YHf3Rh4 (R-3m) | DFT (r2SCAN) | N(E_F): 0.44 per eV per atom
Hf5Ga2Sb (I4/mcm) | DFT (r2SCAN) | formation enthalpy: -0.53 eV atom⁻¹
NH4BAsO4F (Cc) | r2SCAN+rVV10 | 4s orbital population per As atom (occupied states): 0.6 | occupied As 4s band center relative to the valence band maximum: -8.70 eV | 4p orbital population per As atom (occupied states): 1.2 | occupied As 4p band center relative to the valence band maximum: -4.57 eV | 2p orbital population per O atom (occupied states): 4.9 | occupied O 2p band center relative to the valence band maximum: -2.12 eV
Sr2Sn(OH)8 (P21/c) | DFT (r2SCAN) | nearest-neighbour O–H distance: 0.96 Å | nearest-neighbour Sn–O distance: 2.06 Å | nearest-neighbour Sr–O distance: 2.49 Å
Zr4TiIn5 (P4/mmm) | DFT (r2SCAN) | mean Bader charge on zirconium atoms: 0.86 e | mean Bader charge on titanium atoms: 0.95 e | mean Bader charge on indium atoms: -0.88 e
Pd5AlSe (P4/mmm) | DFT (r2SCAN) | hyperbolic spectral bandwidth Δ(ħω): 0.00 eV | ⟨ε_2^inter⟩ (800–2500 nm): 43
CsCl-type MnHg | DFT (r2SCAN) | theoretical density: 11.6 g/cm³
Cm2BrCl5 (Pm) | hybrid DFT (HSE06) | theoretical minimum vertical gap between the valence and conduction bands: 5.25 eV | theoretical E_g (with SOC): 4.94 eV
Ti2TaAl (Cmcm) | DFT (r2SCAN) (remark: metallic, and in good metals electrons carry most of the heat) | Pugh's ductility index (B/G): 2.09 | longitudinal speed of sound: 5.55 km/s | transverse wave speed c_T: 3.00 km/s | average sound velocity: 3.35 km/s | characteristic Debye temperature Θ: 390 K | minimum lattice thermal conductivity κ_min: 0.98 W m⁻¹ K⁻¹
RbInF4·2H2O (C2/c) | DFT (r2SCAN) | electron effective mass perpendicular to the ab plane: 0.55 m0 | electron m* (∥ a): 0.56 m0 | effective electron mass in the b direction: 0.61 m0
Sr2Ir5Ga4 (Fmmm) | DFT (r2SCAN) | plasma energy ħω_p: 3.36 eV | Fermi velocity v_F (rms): 3.79 ×10⁵ m/s | ρ_0λ product: 19.7 ×10⁻¹⁶ Ω m² | ω_p,min: 2.09 eV | plasma frequency along the direction where it is highest: 4.77 eV | best-axis ρλ: 11.1 ×10⁻¹⁶ Ω m²
NdY3S6 (P21/m) | DFT (r2SCAN) | elastic tensor component C46: 0.3 GPa
IrCuZn (C2/m) | DFT (r2SCAN) | elastic tensor component C46: 3.2 GPa
Na2B2O4(OH)4·6H2O (P-1) | r2SCAN+rVV10 | energy above hull (E_hull): 40 meV per atom | crystal binding energy relative to isolated atoms: 4.02 eV atom⁻¹ | theoretical density: 1.84 g/cm³ [experiment: density = 1.7 g/cm³]
Sr2GaRuO6 (C2/m) | DFT (r2SCAN) | 4s orbital population per Ga atom (occupied states): 0.5 | occupied Ga 4s band center relative to the valence band maximum: -7.31 eV | 4p orbital population per Ga atom (occupied states): 0.7 | occupied Ga 4p band center relative to the valence band maximum: -4.89 eV | 4d orbital population per Ru atom (occupied states): 5.6 | occupied Ru 4d band center relative to the valence band maximum: -4.39 eV
BaAuIn2 (Cmcm) | DFT (r2SCAN) | worst-axis resistivity scaling figure of merit ρ_0 × λ: 28.1 ×10⁻¹⁶ Ω m²
NaPtPuO6 (P-31c) | hybrid DFT (HSE06) | theoretical E_gap: 2.07 eV
Mg2Rh4AlSn (P4/mmm) | DFT (r2SCAN) | EFG V_zz (Sn): 1.08 ×10²¹ V/m² | η_Q(Sn): 0.00
Y3CuGa3Ge2 (P-62m) | DFT (r2SCAN) | volume per atom: 19.6 Å3/atom
Mn2V3O8 (C2/m) | r2SCAN+U | average Bader volume per Mn atom: 10.8 Å³ | average Bader volume per V atom: 6.9 Å³ | average Bader volume per O atom: 12.6 Å³
Na2AgPbF6 (R3) | DFT (r2SCAN) | volume per atom: 15.2 Å3/atom
RbSbB2O6 (Cc) | DFT (r2SCAN) | Pugh's ductility index (B/G): 1.79 | longitudinal speed of sound: 5.31 km/s | transverse wave speed c_T: 3.00 km/s | average sound velocity: 3.34 km/s | characteristic Debye temperature Θ: 425 K | minimum lattice thermal conductivity κ_min: 1.1 W m⁻¹ K⁻¹
ScZn2Al (Cmcm) | DFT (r2SCAN) | worst-axis resistivity scaling figure of merit ρ_0 × λ: 16.3 ×10⁻¹⁶ Ω m²
RuIrTe6 (P-1) | r2SCAN+rVV10 | volume-normalised absorption cross-section of a small spherical particle in water over 400–700 nm: 9.2 μm²/μm³ | volume-normalised absorption cross-section of a small spherical particle in water over 700–1350 nm: 4.4 μm²/μm³